First-principles data

[PBEsol] Ag1 Co1 Rh1 (No. 25): electronic DOS in a window of about ±0.4 eV centered on the Fermi energy = 1.142 states/eV per atom, DOS spin polarization near EF = -26.00 %, largest local spin magnetic moment μ_spin = 1.805 Bohr magnetons
[HSE06] In3 Ni4 Sn3 (No. 13), 2:2 superlattice: electronic DOS in a window of about ±0.4 eV centered on the Fermi energy = 0.293 states/eV per atom
[PBEsol] orthorhombic copper germanium selenide: electronic DOS in a window of about ±0.4 eV centered on the Fermi energy = 0.196 states/eV per atom
[HSE06] Au2 In1 Sn1 (No. 187), 3:3 superlattice: electronic DOS in a window of about ±0.4 eV centered on the Fermi energy = 0.310 states/eV per atom